Computed values

ZnO (zinc oxide) (space group #216), +2% equibiaxial strain in (111) | PBEsol+D3(BJ) | energy relative to the unstrained cell 7.094 meV/atom | mean in-plane stress, positive in tension 4.673 GPa